NaInSnO$_4$ [I$\bar{4}$], in the NaInGeO$_4$ lattice
functional: r2SCAN meta-GGA
remark: without LO-TO splitting
highest optical phonon frequency at Γ: 740 cm^-1

NiCu$_3$Ga$_2$ [P$\bar{3}$m1]
functional: PET-OMat-S (machine-learned potential)
bulk modulus B$_0$: 117 GPa

wurtzite ZnTe, +2.25% shear deformation between [1$\bar{1}$00] and [11$\bar{2}$0]
functional: bond-order (force field)
total energy per atom referenced to zero strain: 0.909 meV atom⁻¹
shear stress τ: 0.474 GPa

In$_4$AsN$_3$ [Pm$\bar{3}$m]
functional: SevenNet-0 (machine-learned potential)
average volume per atom: 17 A^3/atom

Lu$_3$GeS$_2$ [P$\bar{3}$m1]
functional: DFT-LDA
density of states N(E) averaged over approximately E$_F$ ± 0.2 eV: 0.294 states/eV per atom

PtAu [P4/mmm], superlattice with a 3 + 3 repeat
functional: DFT (PBEsol)
bulk resistivity × MFP, c direction: 11.16 10⁻¹⁶ Ω m²

Ac$_4$Se$_3$SCl$_4$ [P$\bar{4}$3m]
functional: DFT (PBEsol)
bulk modulus B$_0$: 56 GPa

Pt$_3$Zn [I4/mmm], in the Ir$_3$Zn lattice
functional: HSE06 hybrid DFT
density of states N(E) averaged over approximately E$_F$ ± 0.2 eV: 0.754 states/eV per atom
⟨v$_F$⟩: 3.776 10⁵ m/s

RbAg$_2$CuS$_2$ [I4/mmm]
functional: r2SCAN meta-GGA
lowest q = 0 optical phonon frequency ν$_{opt}$ (minus sign if imaginary): -43.57 cm^-1

MgMnSi [P4/nmm]
functional: DFT-LDA
total magnetic moment per atom: 0.7 μB/atom

Ti3Nb2Pd [P4/mmm]
functional: DFT (PBEsol)
lowest q = 0 optical phonon frequency ν$_{opt}$ (minus sign if imaginary): 85.47 cm^-1

Al$_6$PAs$_4$Sb [Pmm2], in the Ga$_6$PAs$_4$Sb lattice
functional: OFR2
calculated direct gap E$_g$,dir: 1.146 eV

NaLiCa2SbP [Pm]
functional: HSE06 hybrid DFT
E$_f$: -0.9 eV per atom

Pd$_6$Pt$_2$Ag [Immm]
functional: SevenNet-l3i5 (machine-learned potential)
E$_f$: 0.0 eV per atom

KHgF [P4/nmm]
functional: DFT (PBEsol)
lowest q = 0 optical phonon frequency ν$_{opt}$ (minus sign if imaginary): 20.44 cm^-1
mean clamped-ion dielectric constant: 6.181
long-wavelength index of refraction (isotropic average): 2.486

GeBi2Te4 [R-3m], -1% uniaxial strain along [0001]
functional: HSE06 hybrid DFT
calculated electronic band gap: 1.0 eV
lab value: unstrained GeBi2Te4 (R-3m): band gap 0.2 eV (0 K)